DFT results

BiTi2 in I4/mmm, Bi-site Sn, substitution level 1/10 by PBEsol => electronic DOS in a window of about ±0.4 eV centered on the Fermi energy 1.206 states/eV per atom